GdLuO2(O2) [Cm] (temperature: 300) was studied in Boltzmann equation in r²SCAN (remark: without scattering by spins), where its orientationally averaged κ_lat at 300 K from r2SCAN equals 14.8 W m-1 K-1, its smallest eigenvalue of the κ_L tensor at 300 K (r2SCAN-BTE) equals 12.98 W m-1 K-1 and its max/min LTC anisotropy at 300 K (DFT-r2SCAN + BTE) equals 1.23.

Cu2S (copper sulfide) [Pbcn, no. 60] was studied in HSE06 hybrid DFT, where its calculated smallest direct gap equals 0.99 eV, its mass density equals 5.78 g/cm³ and its E_compound − E_competing phases equals 67 meV atom⁻¹. In experiments on Cu2S (chalcocite, P21/c), the density is 5.8 g/cm³. In experiments on Cu2S (γ (chalcocite), P21/c), the smallest direct gap is 1.83 eV (film, 300 K, transmission and reflection).

LuCdF5 [C2/c] was studied in PBE0 (remark: without LO-TO splitting), where its highest optical phonon frequency at Γ equals 562 cm^-1.

SnBa2SbO6 [R3m, no. 160] was studied in r²SCAN+rVV10, where its rigidity modulus equals 81 GPa and its elastic modulus equals 204 GPa.

Within r2SCAN meta-GGA, SF7B [Pnma, no. 62] is found to have a rigidity modulus of 5 GPa and an elastic modulus of 13 GPa.

Within r2SCAN meta-GGA, Mg7Si8O24 [C2/m, no. 12] is found to have a calculated band gap E_g of 4.02 eV.

BeAlSnP3 (beryllium aluminum tin phosphide) [Imm2, no. 44] was studied in HSE06 with spin-orbit coupling where it matters, over all directions, where its effective mass of electrons equals 0.36 m_0.

A (010) slab of HfSn3O8 (hafnium tin oxide) [Cmmm, no. 65] was studied in r2SCAN meta-GGA, where its surface formation energy equals 1.24 J/m^2.

Within r2SCAN meta-GGA, BaHo2NiO5 (barium holmium nickel oxide) [Immm, no. 71] (temperature: 300) is found to have a relative weight of four-phonon processes in the scattering of heat-conducting phonons at 300 K (r2SCAN Boltzmann transport) of 10.0 % and a phonon MFP at 50% of cumulative κ_L at 300 K from the Boltzmann transport equation with r2SCAN of 11.5 nm.

Within Boltzmann equation in the hybrid HSE06, Rb2YF5 (rubidium yttrium fluoride) [Pnma, no. 62] (temperature: 300) is found to have an average lattice thermal conductivity at 300 K from the Boltzmann transport equation (HSE06) of 0.84 W m-1 K-1, a lowest directional lattice thermal conductivity at 300 K from the Boltzmann transport equation with HSE06 of 0.62 W m-1 K-1, a κ_L,max/κ_L,min at 300 K (HSE06, BTE) of 1.94, a HSE06 average phonon linewidth-to-frequency ratio at 300 K of 7.1 % and a HSE06 coherence fraction κ_C/(κ_P + κ_C) at 300 K of 40 %.

Within r2SCAN meta-GGA, Hf4Ni3CuSn4 intermetallic [P-43m, no. 215] is found to have a mass density of 10.50 g/cm³, an E_compound − E_competing phases of 12 meV atom⁻¹, a cohesive energy E_c of 5.28 eV atom⁻¹ and a density of states at the Fermi level of 0.26 per eV per atom.

Zr2NbBeB5 (zirconium niobium beryllium boride) [P3m1, no. 156] was studied in r2SCAN meta-GGA, where its rigidity modulus equals 225 GPa and its elastic modulus equals 515 GPa.